DFT results

LuPd$_3$(111) surface in Pm-3m, no. 221, 9.3 Å slab by DFT-PBEsol → surface energy 1.7 J/m²
AuCu3-type MgPd$_3$(111) surface, 4.5 Å slab by WC (remark: doubtful: it includes the strain energy of another functional's geometry) → surface energy 1.5 J/m²